DFT results

1. CsCl-type LaIn (Pm-3m, cubic): r2SCAN free-carrier plasma frequency 3.2 eV, r.m.s. band velocity at the Fermi level 0.54 ×10⁶ m/s, N(EF) for both spins 0.42 per eV per atom, dimensionless electron–phonon coupling (EPC) strength λ 0.25, electron–phonon transport coupling constant λtr 0.40, phonon energy at which the cumulative transport electron-phonon coupling reaches half its total 4.2 meV
2. DyCu2In (Fm-3m, cubic): r2SCAN free-carrier plasma frequency 5.0 eV, r.m.s. band velocity at the Fermi level 0.72 ×10⁶ m/s, N(EF) for both spins 0.34 per eV per atom, dimensionless electron–phonon coupling (EPC) strength λ 0.34, electron–phonon transport coupling constant λtr 0.36, phonon energy at which the cumulative transport electron-phonon coupling reaches half its total 10 meV
3. MgPd7As2 (I4/mmm, tetragonal): r2SCAN free-carrier plasma frequency 4.2 eV, r.m.s. band velocity at the Fermi level 0.60 ×10⁶ m/s, N(EF) for both spins 0.29 per eV per atom, dimensionless electron–phonon coupling (EPC) strength λ 0.23, electron–phonon transport coupling constant λtr 0.22, phonon energy at which the cumulative transport electron-phonon coupling reaches half its total 12 meV
4. Mg3Pd (P63cm, hexagonal): r2SCAN ħω_p,a 5.3 eV, ωp (E ∥ c) 5.5 eV
5. HfTe3 (P21/m, monoclinic): r2SCAN free-carrier plasma frequency 2.9 eV, r.m.s. band velocity at the Fermi level 0.53 ×10⁶ m/s, ħω_ln 9.4 meV, coupling-weighted RMS phonon energy 12 meV, EPC constant λ × second moment of the phonon energy ⟨ω²⟩ 110 meV², median phonon energy weighted by α²F(ω)/ω 11 meV
6. Sc4P3Se (Cmmm, orthorhombic): r2SCAN free-carrier plasma frequency 4.0 eV, r.m.s. band velocity at the Fermi level 0.71 ×10⁶ m/s, ħω_ln 27 meV, coupling-weighted RMS phonon energy 30 meV, EPC constant λ × second moment of the phonon energy ⟨ω²⟩ 160 meV², median phonon energy weighted by α²F(ω)/ω 28 meV
7. Sc2AsTe (R-3m): PBEsol + SOC free-carrier plasma frequency 3.9 eV, r.m.s. band velocity at the Fermi level 0.53 ×10⁶ m/s, ħω_ln 19 meV, coupling-weighted RMS phonon energy 22 meV, EPC constant λ × second moment of the phonon energy ⟨ω²⟩ 120 meV², median phonon energy weighted by α²F(ω)/ω 23 meV
8. YRu3B2 (P6/mmm, hexagonal): r2SCAN ħω_p,a 3.9 eV, ωp (E ∥ c) 5.5 eV
9. Ti5Ge3C (P63/mcm): r2SCAN ħω_p,a 2.3 eV, ωp (E ∥ c) 3.2 eV
10. SrAu2Al5 (Immm, orthorhombic): r2SCAN free-carrier plasma frequency 4.9 eV, r.m.s. band velocity at the Fermi level 0.82 ×10⁶ m/s, N(EF) for both spins 0.27 per eV per atom, dimensionless electron–phonon coupling (EPC) strength λ 0.36, electron–phonon transport coupling constant λtr 0.35, phonon energy at which the cumulative transport electron-phonon coupling reaches half its total 19 meV
11. SrSn (Cmcm, orthorhombic): PBEsol + SOC ħω_p,a 2.8 eV, ωp (E ∥ b) 1.9 eV, ωp (E ∥ c) 3.4 eV
12. ZrSb (P213): PBEsol + SOC free-carrier plasma frequency 3.7 eV, r.m.s. band velocity at the Fermi level 0.52 ×10⁶ m/s, N(EF) for both spins 0.44 per eV per atom, dimensionless electron–phonon coupling (EPC) strength λ 0.24, electron–phonon transport coupling constant λtr 0.25, phonon energy at which the cumulative transport electron-phonon coupling reaches half its total 19 meV